Simulation summary

a Ga dangling bond (backed by three N) with added H near the interface of SiO2 on the polar faces of Al0.25Ga0.75N, 0.5 Å into the Al0.25Ga0.75N from interface 1, the metal face, (0001), of Al0.25Ga0.75N against SiO2
functional: HSE06
remark: one site in one model; a lower structure may be missing; the passivant doesn't stay bonded at the defect; the defect moves or rebonds away from this site; not checked against measurements
binding energy (positive if bound) relative to interstitial H 4.8 Å into the Al0.25Ga0.75N (Fermi level at the VBM of Al0.25Ga0.75N): 0.8 eV
binding energy (positive if bound) relative to interstitial H 4.8 Å into the Al0.25Ga0.75N (Fermi level at mid-gap of Al0.25Ga0.75N): 0.8 eV